Compound; Space group; Case; Method; net spin moment [μB per atom]
tetragonal TaFePt2; #139; (100) slab, 7.7-Å-thick slab; DFT (PBEsol); 0.54
Cr2O3; -; thin film exposing the (010) face, thickness ≈ 8 Å, V substituted for the outermost Cr; hybrid DFT (HSE06); 1.00